formula; system; functional; remark; result
AlN(0001), with three F for every four top Al atoms; "C atom (in C2H6In; bonded to 3 H and In) of reacted InMe3 (split into C2H6In (on Al and F) and CH3 (on Al)), coverage 1.00 per nm²"; HSE06 ΔSCF on r²SCAN+rVV10 geometries; "its lab check passed, but had no case like this; the slab has an unscreened polarization field; the slab's own field lowers the top's lines by roughly 0.55 eV against the substrate's; other products may be lower"; BE(C 1s) relative to E_vac of the surface prior to adsorption (single-line experimental calibration) 290.18 eV
bare Ge(100), with buckled dimers (p(2×2)); "C atom (in CH3; bonded to 3 H, and to Ge of the surface) of the adsorbed product of the step AlMe3 → AlMe2* + Me*, coverage 0.78 per nm²"; PBEsol ΔSCF on r²SCAN+rVV10 geometries; "its lab check passed, but had no case like this; the product may have lower forms"; BE(C 1s) relative to E_vac of the surface prior to adsorption (single-line experimental calibration) 288.59 eV
clean monoclinic HfO₂(001) surface; "C atom (bonded to 3 H and N; C-N 1.50 Å; one of 2 alike) of intact adsorbed SiMe2(NMe2)2, areal coverage of 0.95 per square nanometer"; HSE06 ΔSCF on r²SCAN+rVV10 geometries; "its lab check passed, but had no case like this; the surface is metastable, as it has a lower form; a bond of the surface opens"; BE(C 1s) relative to E_vac of the surface prior to adsorption (single-line experimental calibration) 291.31 eV
pristine (0001) facet of hexagonal-phase La₂O₃; "C atom (bonded to 3 H and N; one of 6 alike) of intact adsorbed HfCp(NMe2)3, areal coverage of 0.83 per square nanometer"; HSE06 ΔSCF on r²SCAN+rVV10 geometries; "its lab check passed, but had no case like this; a little less sure, as it converged slowly"; BE(C 1s) relative to E_vac of the surface prior to adsorption (single-line experimental calibration) 290.21 eV
p(2×2) asymmetric-dimer phase of clean Si₀.₅Ge₀.₅(100); "C atom (bonded to H, 2 C and Hf; one of 5 alike) of intact adsorbed HfCp(NMe2)3, areal coverage of 0.82 per square nanometer"; HSE06 ΔSCF on r²SCAN+rVV10 geometries; "its lab check passed, but had no case like this; one random arrangement of the alloy; partly dissociated, with a bond stretched by over 18%; at best metastable, as a reacted form is lower"; BE(C 1s) relative to E_vac of the surface prior to adsorption (single-line experimental calibration) 289.88 eV
H/Ru(0001) (1 ML, fcc hollow); "C atom (in C16H40N4Ta, which has no bond to the surface; bonded to 3 H and C; one of 9 alike) of reacted Ta(NtBu)(NEt2)3 (turned into C16H40N4Ta (with H from the slab, with no bond to the surface)), areal coverage of 0.63 per square nanometer"; PBEsol ΔSCF on r²SCAN+rVV10 geometries; "its lab check passed, but had no case like this; other products may be lower; the hole is probably overscreened in this small cell"; C 1s binding energy (referenced to the Fermi level, calibrated to one measured line) 285.37 eV
bare (100) face of TiN; "C atom (in C4H10N; bonded to N and 3 C) of the adsorbed product of the step SiH2(NHtBu)2 → SiH2(NHtBu)* + NHtBu*, areal coverage of 0.86 per square nanometer"; RPBE ΔSCF on r²SCAN+rVV10 geometries; "its lab check passed, but had no case like this; the program warned about the relaxation's electronic state; the product may have lower forms; the hole is probably overscreened in this small cell"; C 1s binding energy (referenced to the Fermi level, calibrated to one measured line) 286.92 eV
hydroxylated m-ZrO₂(1̄11) at a bridging OH coverage of 4.5 nm⁻²; "C atom (bonded to 2 H and 2 C; one of 2 alike) of intact adsorbed butanal, areal coverage of 0.75 per square nanometer"; PBEsol ΔSCF on r²SCAN+rVV10 geometries; "its lab check passed, but had no case like this; a bond of the surface opens"; BE(C 1s) relative to E_vac of the surface prior to adsorption (single-line experimental calibration) 289.71 eV
clean Ta(110) surface; "C atom (in C10H8Mg; bonded to H, 2 C and Mg; one of 5 alike) of reacted MgCp2 (split into C10H8Mg (on Ta) and 2 × H (on Ta)), areal coverage of 0.81 per square nanometer"; r²SCAN ΔSCF on r²SCAN+rVV10 geometries; "its lab check passed, but had no case like this; other products may be lower"; C 1s binding energy (referenced to the Fermi level, calibrated to one measured line) 284.42 eV
clean Rh(111) surface; "C atom (bonded to H, 2 C and Co; one of 3 alike) of intact adsorbed CoCp2, areal coverage of 1.01 per square nanometer"; RPBE ΔSCF on r²SCAN+rVV10 geometries; "its lab check passed, but had no case like this; partly dissociated, with a bond stretched by over 18%; includes a rearrangement of the slab"; C 1s binding energy (referenced to the Fermi level, calibrated to one measured line) 284.37 eV
fluorinated bixbyite-type Y₂O₃(111) with 3.1 F atoms/nm² in bridge sites; "C atom (in C5HF6O2; bonded to 3 F and C; C-F 1.33 to 1.38 Å, C-C 1.53 Å) of reacted hexafluoroacetylacetone (enol) (split into C5HF6O2 (on Y) and H (on O)), areal coverage of 0.52 per square nanometer"; HSE06 ΔSCF on r²SCAN+rVV10 geometries; "its lab check passed, but had no case like this; other products may be lower; less sure, as electrons probably drifted into a level that the hole pulls down"; BE(C 1s) relative to E_vac of the surface prior to adsorption (single-line experimental calibration) 298.04 eV
clean W(110) surface; C atom (bonded to H, 2 C and Ru, and to W of the surface) of intact adsorbed (2,4-dimethylpentadienyl)(ethylcyclopentadienyl)ruthenium, areal coverage of 0.88 per square nanometer; RPBE ΔSCF on r²SCAN+rVV10 geometries; "its lab check passed, but had no case like this; partly dissociated, with a bond stretched by over 18%"; C 1s binding energy (referenced to the Fermi level, calibrated to one measured line) 284.83 eV
bare Ti(0001); "C atom (in C2H6N; bonded to 3 H and N, and to 2 Ti of the surface) of reacted SiMe2(NMe2)2 (split into C4H10NSi (on Ti), 2 × H (on Ti) and C2H6N (on Ti)), coverage 0.84 per nm²"; r²SCAN ΔSCF on r²SCAN+rVV10 geometries; "its lab check passed, but had no case like this; other products may be lower"; C 1s binding energy (referenced to the Fermi level, calibrated to one measured line) 285.98 eV
α-cristobalite SiO2(101) with 4.9 single silanols per nm²; "C atom (in C3H9O4Si; bonded to 3 H and C) of the adsorbed product of the step O-SiHMe(OEt)* + O3 → O-SiH(OEt)(OOOMe)* (earlier: SiHMe(OEt)2 binds at O-H and loses OEt as EtOH), coverage 0.61 per nm²"; PBEsol ΔSCF on r²SCAN+rVV10 geometries; "its lab check passed, but had no case like this; the product may have lower forms"; BE(C 1s) relative to E_vac of the surface prior to adsorption (single-line experimental calibration) 290.44 eV
Si(100)-(2×1), with one F on each dimer atom; "C atom (bonded to 3 H and N; C-N 1.45 Å; one of 3 alike) of intact adsorbed HfCp(NMe2)3, coverage 0.85 per nm²"; PBEsol ΔSCF on r²SCAN+rVV10 geometries; "its lab check passed, but had no case like this; partly dissociated, with a bond stretched by over 18%; at best metastable, as a reacted form is lower"; BE(C 1s) relative to E_vac of the surface prior to adsorption (single-line experimental calibration) 291.50 eV
bare (111) face of Cu₂O; "C atom (bonded to H and 2 C; one of 3 alike) of intact adsorbed pyridine, areal coverage of 0.81 per square nanometer"; r²SCAN ΔSCF on r²SCAN+rVV10 geometries; "its lab check passed, but had no case like this; another termination may be more stable; the surface is metastable, as it has a lower form; includes a rearrangement of the slab; less sure, as electrons probably drifted into a level that the hole pulls down"; BE(C 1s) relative to E_vac of the surface prior to adsorption (single-line experimental calibration) 290.80 eV